DFT results

compound  space group  case  method  result
PbSeSnTe  R3m, rhombohedral  (0001) biaxial strain, ε = -2.4%  PBEsol  lattice parameter along the a axis 4.275 Å; lattice parameter c 22.00 Å; ρ 7.616 g/cc; mean nearest-neighbour distance 3.022 Å; shortest Pb nearest-neighbour distance 3.068 Å; distance from lead to the furthest atom in its first coordination sphere 3.165 Å
OPb  -  isolated sheet  HSE06  ionisation energy 5.2 eV
paraelectric LiNbO3  R-3c, rhombohedral  (0001) biaxial strain, ε = +1.5%  PBE  strain energy per atom 3.582 meV/atom; mean in-plane stress σ∥ (positive = tensile) 3.763 GPa
AsFHg2  R3m, rhombohedral  -  PET-MAD-S 1.6 (machine-learned potential)  elastic stiffness c11 66.58 GPa; elastic stiffness c12 66.85 GPa; elastic stiffness c13 20.02 GPa; elastic stiffness c33 33.48 GPa; elastic stiffness c44 6.49 GPa
CoFe7  Pmmm, orthorhombic  -  PET-OMat-S (machine-learned potential)  V/N 11 Å³ per atom
ZnB2ZrO6  R-3  -  HSE06@PBE  theoretical VBM–CBM gap 6.2 eV
B2NP  Cmm2, orthorhombic  -  GFN1-xTB (tight binding)  V/N 13 Å³ per atom
Li2O3Si  Cmc21, orthorhombic  (001) biaxial strain, ε = -3.6%  LDA  direction-averaged hole mass mh (harmonic mean) 2.865 m0